First-principles data

Task: estimate the r²SCAN result for a neutral cadmium antisite on the tellurium site (site 1 of 3) in orthorhombic CdHg6SeTe6 [#44] (28-atom cell, μ_i = μ_i(pure element)) (remark: doubtful).
Answer: formation energy 1.73 eV

Task: estimate the r²SCAN+rVV10 result for a neutral N interstitial in Ti3GeN [Cmcm] (30-atom cell, from the pure elements).
Answer: formation energy -0.06 eV

Task: estimate the PET-OMat-S (machine-learned potential) result for a neutral Ti-on-Si antisite (next to 2 Ir and 7 Ti) in Ti3Ir2Si3 [Cmcm] (48-atom cell, from the pure elements).
Answer: formation energy 2.09 eV

Q: What does r²SCAN give for a neutral hafnium vacancy defect (next to 4 S and 2 Se) in a sheet of ordered HfS1.6Se0.4 (30-atom cell, μ_i = μ_i(pure element)) (remark: doubtful: the cell, or its vacuum, may be too small for this result)?
A: The formation energy is 7.93 eV.

Task: estimate the GGA-PBEsol result for a neutral tin antisite on the indium site (site 1 of 3) in tetragonal Sr2Ag3In4Sn [#115] (30-atom cell, μ_i = μ_i(pure element)).
Answer: formation energy -0.22 eV

Task: estimate the mBEEF result for a neutral sulfur vacancy defect (next to 2 Mo and 1 W) in a sheet of ZrWMoS6 (27-atom cell, μ_i = μ_i(pure element)) (remark: doubtful: it includes the strain energy of another functional's geometry).
Answer: formation energy 2.89 eV

Q: What does PET-OMat-S (machine-learned potential) give for a neutral tantalum vacancy defect in hexagonal LaTa6Sn6 [#191] (26-atom cell, μ_i = μ_i(pure element))?
A: The formation energy is 1.71 eV.

Task: estimate the HSE06 result for a neutral antimony antisite on the cadmium site in tetragonal CdSb2 [#98] (cadmium-rich, 24 atoms/cell) (remark: doubtful: it includes the strain energy of another functional's geometry).
Answer: formation energy 1.78 eV

Q: What does HSE06 give for a neutral titanium antisite on the niobium site (next to 4 Nb and 10 Ti) in monoclinic Ti5Nb5Mo2 [#12] (36-atom cell, μ_i = μ_i(pure element)) (remark: doubtful: it includes the strain energy of another functional's geometry)?
A: The formation energy is 0.17 eV.

Q: What does r²SCAN give for neutral nitrogen in an interstitial position in rhombohedral VHf2TaC4 [#166] (32-atom cell, μ_i = μ_i(pure element))?
A: The formation energy is 2.24 eV.

Q: What does PET-OMAD-S (machine-learned potential) give for a neutral indium vacancy defect in tetragonal RuIn2 [#123] (indium-rich, 24 atoms/cell)?
A: The formation energy is 2.22 eV.

Q: What does GGA-PBEsol give for a neutral aluminum vacancy defect (site 1 of 3) in monoclinic Ga3Al3PAs5 [#6] (24-atom cell, μ_i = μ_i(pure element)) (remark: doubtful)?
A: The formation energy is 3.51 eV.

Q: What does r²SCAN+D3(BJ) give for a neutral barium vacancy defect in tetragonal LiBaOH [#129] (32-atom cell, μ_i = μ_i(pure element))?
A: The formation energy is 7.67 eV.

Task: estimate the HSE06 result for a neutral niobium vacancy defect in hexagonal NbFeB4 [#191] (24-atom cell, μ_i = μ_i(pure element)) (remark: doubtful: it includes the strain energy of another functional's geometry).
Answer: formation energy 3.81 eV

Q: What does MACE-MPA-0 (machine-learned potential) give for a neutral Ge interstitial in Ge3Si2 [C2/c] (50-atom cell, Ge-rich)?
A: The formation energy is 2.86 eV.

Task: estimate the r²SCAN result for a neutral Sb-on-Ga antisite (site 5 of 5) in InGa5P3Sb3 [P1] (24-atom cell, from the pure elements).
Answer: formation energy 2.11 eV

Q: What does MACE-MPA-0+D3(BJ) (machine-learned potential) give for a neutral Ca vacancy in Sr2CaIn2As4 [P-1] (36-atom cell, from the pure elements) (remark: doubtful: the cell's symmetry or starting geometry may have kept it from a lower structure)?
A: The formation energy is 2.43 eV.

Q: What does PET-OMat-S (machine-learned potential) give for a neutral Ga vacancy in Ga2BAs3 [I-4m2] (54-atom cell, from the pure elements)?
A: The formation energy is 1.87 eV.

Task: estimate the r²SCAN result for a neutral tin vacancy defect in tetragonal Ti2ZnSn [#123] (32-atom cell, μ_i = μ_i(pure element)).
Answer: formation energy 3.17 eV

Task: estimate the MACE-MPA-0 (machine-learned potential) result for a neutral copper antisite on the cobalt site in orthorhombic CoCuAl6 [#47] (32-atom cell, μ_i = μ_i(pure element)).
Answer: formation energy 0.74 eV

Q: What does mBEEF give for a neutral oxygen vacancy defect (site 7 of 7) in monoclinic MgZn6O7 [#8] (28-atom cell, μ_i = μ_i(pure element)) (remark: doubtful: it includes the strain energy of another functional's geometry)?
A: The formation energy is 5.23 eV.

Task: estimate the GGA-PBEsol result for a neutral zirconium antisite on the tellurium site in a sheet of ZrTe (zirconium-rich, 36 atoms/cell) (remark: doubtful).
Answer: formation energy 1.62 eV

Q: What does vdW-DF-cx give for a neutral bismuth antisite on the strontium site in monoclinic Sr2LuBiO6 [#12] (30-atom cell, μ_i = μ_i(pure element)) (remark: doubtful: it includes the strain energy of another functional's geometry)?
A: The formation energy is 4.55 eV.

Q: What does PET-OMat-S+D3(BJ) (machine-learned potential) give for a neutral selenium vacancy defect in cubic CsLiSeO4 [#216] (56-atom cell, μ_i = μ_i(pure element)) (remark: doubtful: the cell's symmetry or starting geometry may have kept it from a lower structure)?
A: The formation energy is 11.16 eV.

Q: What does LDA give for a neutral germanium vacancy defect (site 1 of 2) in rhombohedral Ge2Si5C5Sn2 [#160] (42-atom cell, μ_i = μ_i(pure element)) (remark: doubtful: it includes the strain energy of another functional's geometry)?
A: The formation energy is 0.50 eV.

Q: What does r²SCAN give for a neutral zinc antisite on the gallium site (site 2 of 2) in tetragonal ordered Mg2.5Zn0.5Ga2 [#123] (40-atom cell, μ_i = μ_i(pure element))?
A: The formation energy is 0.07 eV.

Task: estimate the GGA-PBEsol result for a neutral lanthanum antisite on the zirconium site in monoclinic LaZrTaN3 [#11] (24-atom cell, μ_i = μ_i(pure element)).
Answer: formation energy 2.08 eV

Task: estimate the r²SCAN result for a neutral H interstitial in InAl7PAs7 [Cm] (32-atom cell, from the pure elements).
Answer: formation energy 2.06 eV

Task: estimate the MS-PBEl result for a neutral titanium vacancy defect (site 2 of 2) in trigonal Ti3InS6 [#164] (30-atom cell, μ_i = μ_i(pure element)) (remark: doubtful: it includes the strain energy of another functional's geometry).
Answer: formation energy 3.32 eV

Q: What does GGA-PBEsol give for a neutral palladium antisite on the zinc site in rhombohedral Ca2Pd3Zn [#166] (24-atom cell, μ_i = μ_i(pure element))?
A: The formation energy is 0.10 eV.

Q: What does PET-MAD-S 1.6 (machine-learned potential) give for a neutral lanthanum interstitial in monoclinic La4BiAsSe2 [#10] (32-atom cell, μ_i = μ_i(pure element))?
A: The formation energy is 3.58 eV.

Task: estimate the GGA-PBEsol result for a neutral molybdenum vacancy defect in trigonal Nb4MoCN4 [#156] (40-atom cell, μ_i = μ_i(pure element)).
Answer: formation energy 5.15 eV